Ru/o-Hf0.5Zr0.5O2/Ru stack in short circuit ((111)-oriented Pca2_1 film, (0001)-oriented metal), 6 cation planes thick, ordered alloy, hcp Ru strained to fit the film, abrupt single-domain model, polarization counted from cubic fluorite, with 1/2 O removed and 1/2 F added for each outermost cation at its top interface, polarized away from the top interface, at the interface that the polarization points away from by r2SCAN+rVV10 (remark: not checked against measurements) -> surface density of contacts between the film's Hf and the electrode's Ru 15.5 per nm², shortest distance from a film hafnium atom to an electrode ruthenium atom 2.91 Å, average Hf(film)–Ru(electrode) contact distance 3.44 Å, surface density of contacts between the film's Zr and the electrode's Ru 13.3 per nm², shortest distance from a film zirconium atom to an electrode ruthenium atom 2.92 Å, average Zr(film)–Ru(electrode) contact distance 3.35 Å